First-principles data

[rev-vdW-DF2] the reaction ZrF2* → ZrF* + F* on Si-terminated ZrSi2(021) (axes c < a < b): breaking Zr-F bond distance at the TS = 2.66 angstrom, transition-state imaginary-mode wavenumber with immobile slab atoms, sign dropped = 85 1/cm, net QTAIM charge on the adsorbate in the transition state = 0.13 e, zero-point energy correction to the forward activation energy = -0.01 eV